First-principles data

Formula, Symmetry, Functional, Result
Sn2ZrGeSi4O16, Fmmm, MACE-MPA-0 (machine-learned potential), polycrystalline shear modulus in the Voigt-Reuss-Hill approximation 114.9 GPa; aggregate Young's modulus Y (VRH) 292.4 GPa; maximum zone-centre vibrational frequency of the computational cell 903.9 cm⁻¹; Poisson's ratio νH in the Hill approximation 0.272; polycrystalline P-wave velocity 8.347 km s⁻¹; transverse elastic wave velocity in the polycrystal 4.670 km s⁻¹
LaBiS3, P3m1, PBE, computed lowest direct band-gap energy E_dir 1.630 eV